Calculated properties

GaO4Ta (space group No. 36), under an applied pressure of 5 GPa | PET-OMat-S (machine-learned potential) | volume: 12.5 Å³/atom
α-HNaO (space group No. 63), (001)-plane biaxial strain: +4.5%, cell clamped out of plane | r2SCAN (remark: doubtful) | shortest distance from Na to its first shell of neighbours: 2.281 Å
AlN2Y (space group No. 123) | PW91 | theoretical smallest direct gap: 0.526 eV
GeBiSbTe4 (space group I-4m2) | PBE | volume: 33.9 Å³/atom